First-principles data

Q: What does r2SCAN molecular dynamics give for a recoiling N atom in Si2N2O (sinoite structure, axes c < b < a, bonded to 3 Si, 200-atom cell at 0 K, kicked along [-0.82 0.89 1], 38° from pointing at a bonded neighbour, on a line that passes 1.0 Å from the O atom 2.5 Å ahead, one trajectory after a recoil of 20.6 eV)?
A: The residual N vacancy count is 1, the residual O vacancy count is 0.00, the residual Si vacancy count is 0.00, the residual misplaced atom count (interstitial, shifted or anti-site) is 2, the like-atom replacement count is 0.00 and the final PKA distance d_final from its starting site is 3.2 Å.